Simulation summary

According to BEEF-vdW, the Al-Ru-Cu compound Al₂RuCu (space group Fm3̄m) (constrained to the Ti₂RuCu lattice) has a lowest zone-centre optic mode frequency (negative when imaginary) of 112.6 1/cm.
According to DFT-LDA, AlB₃P₂Bi₂ (space group Cmm2) has a lowest zone-centre optic mode frequency (negative when imaginary) of -54.16 1/cm.
At the DFT (PBEsol) level, calcium rhodium thallium germanide (CaRh₂TlGe) (space group I4mm) (at 5 gigapascals) shows a lowest zone-centre optic mode frequency (negative when imaginary) of 87.92 1/cm.
According to DFT-LDA, Ge₂As₂Te₅ (space group P3̄m1) ((101̄0) biaxial strain, ε = -2.4%) has a lowest zone-centre optic mode frequency (negative when imaginary) of -42.44 1/cm.
According to r2SCAN meta-GGA, scandium silver sulfide (ScAgS₂) (space group P4̄2₁m) has a lowest zone-centre optic mode frequency (negative when imaginary) of 42.14 1/cm, an isotropic average of the lattice thermal conductivity tensor at 300 K of 1.562 W/(m K), a lattice contribution to the thermal conductivity normal to the c axis at 300 K of 1.480 W/(m K), a lattice thermal conductivity parallel to c (300 K) of 1.728 W/(m K) and an isotropic average of the lattice thermal conductivity tensor at 300 K in the absence of isotopic disorder of 1.566 W/(m K).
According to PET-OMat-S (machine-learned potential), Sc2HfPd (space group P4/mmm) has a lowest zone-centre optic mode frequency (negative when imaginary) of 96.16 1/cm.
At the r2SCAN+rVV10 level, Ni₂GeO₆ (space group C2/m) shows a lowest zone-centre optic mode frequency (negative when imaginary) of 150.2 1/cm.
According to r2SCAN meta-GGA, manganese tantalum gallium carbide (MnTaGaC) (space group P3̄m1) has a lowest zone-centre optic mode frequency (negative when imaginary) of 75.23 1/cm.